Within DFT-PBE, CdZn4Te5 (I-4m2) (+1% uniaxial strain along [001], other dimensions held) is found to have a conduction-band effective mass of 0.09 m_0.
YLaO$_3$ (C2/m) was studied in DFT-r2SCAN (remark: doubtful), where its conduction-band effective mass equals 1.14 m_0.
Within DFT-r2SCAN, AlGa$_2$PAs$_2$ (P3m1) (+0.75% biaxial strain in the (11-20) plane) is found to have a conduction-band effective mass of 0.09 m_0.
Within DFT (LDA), TiMg$_2$SiO$_6$ (R3) (-0.8% biaxial strain in the (10-10) plane) is found to have a conduction-band effective mass of 2.06 m_0.
Al$_4$PSb$_3$ (Pmm2) (-1% biaxial strain in the (001) plane) was studied in DFT-r2SCAN (remark: doubtful), where its conduction-band effective mass equals 0.26 m_0.
Within vdW-DF-cx, SnGeS$_2$ (Cmc2$_1$) is found to have a conduction-band effective mass of 0.33 m_0.
GeSi$_2$ (I-4m2) was studied in GFN1-xTB (tight binding) (remark: doubtful), where its conduction-band effective mass equals 0.32 m_0.
YAgSTe (Pmm2) (+1% biaxial strain in the (001) plane) was studied in GLLB-SC, where its conduction-band effective mass equals 0.47 m_0.
Mo$_3$WTe$_8$ (Pmm2) (-0.8% biaxial strain in the (010) plane) was studied in DFT (LDA) (remark: doubtful), where its conduction-band effective mass equals 0.46 m_0.
AlYO$_3$ (R32) (-3% uniaxial strain along [0001]) was studied in DFT-PBEsol, where its conduction-band effective mass equals 0.48 m_0.
In experiments on unstrained SiC (6H, P63mc), the electron mass is 0.61 m_e. Within DFT-PBE, 6H-SiC (P6$_3$mc) (+0.5% biaxial strain in the (0001) plane) is found to have a conduction-band effective mass of 0.48 m_0.
zinc-blende SiGe (F-43m) (+0.75% biaxial strain in the (001) plane) was studied in GLLB-SC (remark: doubtful: the result may have an error that comes from the set-up or the analysis), where its conduction-band effective mass equals 0.29 m_0.
AlGa$_5$As$_6$ (Cm) (+0.5% biaxial strain in the (001) plane) was studied in DFT-PBE (remark: doubtful: the gap is so narrow that the bands may be inverted), where its conduction-band effective mass equals 0.02 m_0.
ZnCd$_5$S$_6$ (R3) (-1% biaxial strain in the (0001) plane) was studied in DFT-PBEsol, where its conduction-band effective mass equals 0.13 m_0.
Within DFT-PBEsol, PdK$_2$C$_2$ (P-3m1) is found to have a conduction-band effective mass of 0.37 m_0.
Ga$_2$AsP (Cm) (+2% uniaxial strain along [001]) was studied in rSCAN, where its conduction-band effective mass equals 0.09 m_0.
Within DFT-PBEsol, Zn$_5$Mg$_3$S$_7$Se (P3m1) is found to have a conduction-band effective mass of 0.19 m_0.
Al$_4$Te$_2$SeS (Cm) was studied in DFT (LDA), where its conduction-band effective mass equals 0.34 m_0.
Within DFT-PBE, SnCSi2O8 (Immm) is found to have a conduction-band effective mass of 0.32 m_0.
Within PBEsol+D3(BJ), InGaSe2 (P-6m2) (+1.6% biaxial strain in the (0001) plane, other dimensions held) is found to have a conduction-band effective mass of 0.07 m_0.
Within GFN1-xTB (tight binding), GeSi$_7$ (R3m) (+1% biaxial strain in the (0001) plane) is found to have a conduction-band effective mass of 0.35 m_0.
Within PBEsol+D3, rutile-type MgF$_2$ (+1.6% uniaxial strain along [110]) is found to have a conduction-band effective mass of 0.52 m_0.
Within revTPSS, weberite-type TaY$_3$O$_7$ (C222$_1$) is found to have a conduction-band effective mass of 1.13 m_0.
AlCuCl$_4$ (P2/m) was studied in PBE+D4, where its conduction-band effective mass equals 0.47 m_0.